DFT results

HSE06 at r²SCAN's lattice run on 4H-carborundum, native C interstitial (C(i)), 4H polytype, charge -1, Cs symmetry, local vibrational mode: the highest of 4, mainly a stretch of C-C finished: vibrational frequency in the harmonic approximation = 1336 cm⁻¹
PBEsol at r²SCAN's lattice run on beta-trisilicon tetranitride in P63/m, C-O pair (C(N)–O(i)), charge +2, C1 symmetry, local vibrational mode: the 2nd highest of 2, in a phonon gap (remark: its lab check passed, but had no case like this; may lie within the host's longitudinal optical band) finished: vibrational frequency in the harmonic approximation = 749 cm⁻¹
RPBE at r²SCAN's lattice run on baddeleyite-type hafnium(IV) oxide, Nb-H pair (Nb(Hf)–H(i)), charge +1, C1 symmetry, local vibrational mode: the highest of 2, mainly a stretch of O-H finished: vibrational frequency in the harmonic approximation = 3364 cm⁻¹
rev-vdW-DF2 run on otherwise H-covered Si(111), band of the bend of SiH bonded to three Si (2 modes per cell) at the reacting site after the step SiH4(g) → SiH3* + H* (at two neighbouring top atoms (bare Si and bare Si)), 1.2 nm² cell (remark: the product may have lower forms) finished: intensity-weighted ⟨ν̃_harm⟩ = 605 cm⁻¹
r²SCAN+rVV10 run on Q³ α-cristobalite SiO2(101) surface (4.9 SiOH nm⁻²), gain peak (mostly the O-H stretch of OH bonded to Si; the lower in wavenumber of 2 such) in the infrared difference spectrum (after less before, reacting groups only, field normal to the surface, 20 cm-1 line width) of the step O-Hf(C5H5)(NMe2)2* → O-HfH(C5H5)(NMe2)* + MeN=CH2 (earlier: HfCp(NMe2)3 binds at O-H and loses NMe2 as HNMe2), cell covering 1.6 square nanometres (remark: such values missed their lab check in r2SCAN+rVV10; the product may have lower forms) finished: vibrational frequency in the harmonic approximation = 3459 cm⁻¹
rev-vdW-DF2 run on clean Si0.5Ge0.5(001)-2×1, band of the rock of SiH3 bonded to Si (mixed with the motion of the slab's own bonds; 2 modes per cell) at the reacting site after the step SiH4(g) → SiH3* + H* (at the two atoms of one dimer (bare Si and bare Si)), 2.5 nm² cell (remark: the product may have lower forms) finished: intensity-weighted ⟨ν̃_harm⟩ = 496 cm⁻¹
HSE06 at r²SCAN's lattice run on alpha-aluminum(III) oxide in R-3c, Zr-H pair (Zr(Al)–H(i)), charge -1, C3 symmetry, local vibrational mode: the 2nd highest of 2, 2-fold degenerate finished: vibrational frequency in the harmonic approximation = 1194 cm⁻¹
ωB97X-D3(BJ) run on gaseous PdF2⁻, doublet, anion of: palladium difluoride finished: harmonic vibrational frequency of mode 1 of 4 (ascending order) = 156 cm⁻¹, harmonic vibrational frequency of mode 2 of 4 (ascending order) = 157 cm⁻¹, harmonic vibrational frequency of mode 3 of 4 (ascending order) = 420 cm⁻¹, harmonic vibrational frequency of mode 4 of 4 (ascending order) = 463 cm⁻¹
r²SCAN+rVV10 run on Ge(100)-(2×1) with coadsorbed OH and H (one pair per dimer, all OH along one edge of the dimer row), band of the bend of GeH bonded to three Ge (the higher in wavenumber of 2 such; one mode per cell) at the reacting site after the step O-H* + Hf(NMe2)4 → O-Hf(NMe2)3* + HNMe2, cell covering 1.3 square nanometres (remark: the product may have lower forms) finished: vibrational frequency in the harmonic approximation = 601 cm⁻¹, harmonic frequency with H replaced by D = 426 cm⁻¹
RPBE at r²SCAN's lattice run on sinoite (disilicon dinitride oxide), C-H pair (C(N)–H(i)), charge 0, C1 symmetry, local vibrational mode: the only one, mainly a stretch of C-H finished: vibrational frequency in the harmonic approximation = 2967 cm⁻¹
ωB97X-D3(BJ) run on gaseous MoSF2⁻, quartet, anion of: difluorosulfidomolybdenum finished: harmonic vibrational frequency of mode 1 of 6 (ascending order) = 125 cm⁻¹, harmonic vibrational frequency of mode 2 of 6 (ascending order) = 157 cm⁻¹, harmonic vibrational frequency of mode 3 of 6 (ascending order) = 161 cm⁻¹, harmonic vibrational frequency of mode 4 of 6 (ascending order) = 512 cm⁻¹, harmonic vibrational frequency of mode 5 of 6 (ascending order) = 562 cm⁻¹, harmonic vibrational frequency of mode 6 of 6 (ascending order) = 596 cm⁻¹
GGA-PBEsol run on clean Ru(0001), band of the umbrella of CH3 bonded to N (mixed with the antisymmetric deformation of CH3 bonded to N; 7 modes per cell) at the reacting site after the step Hf(NMe2)4 → Hf(NMe2)3* + NMe2*, cell covering 1.0 square nanometres (remark: such values missed their lab check in r2SCAN+rVV10; the product may have lower forms) finished: intensity-weighted ⟨ν̃_harm⟩ = 1369 cm⁻¹
ωB97X-D3(BJ) run on gaseous O3⁻, doublet, anion of: ozone finished: harmonic vibrational frequency of mode 1 of 3 (ascending order) = 634 cm⁻¹, harmonic vibrational frequency of mode 2 of 3 (ascending order) = 961 cm⁻¹, harmonic vibrational frequency of mode 3 of 3 (ascending order) = 1134 cm⁻¹
ωB97X-D3(BJ) run on gaseous AlOF⁻, doublet, anion of: fluorooxoaluminium finished: harmonic vibrational frequency of mode 1 of 3 (ascending order) = 250 cm⁻¹, harmonic vibrational frequency of mode 2 of 3 (ascending order) = 651 cm⁻¹, harmonic vibrational frequency of mode 3 of 3 (ascending order) = 997 cm⁻¹
ωB97X-D3(BJ) run on gaseous IrHF⁻, triplet, anion of: fluorohydridoiridium finished: harmonic vibrational frequency of mode 1 of 4 (ascending order) = 438 cm⁻¹, harmonic vibrational frequency of mode 2 of 4 (ascending order) = 440 cm⁻¹, harmonic vibrational frequency of mode 3 of 4 (ascending order) = 464 cm⁻¹, harmonic vibrational frequency of mode 4 of 4 (ascending order) = 2004 cm⁻¹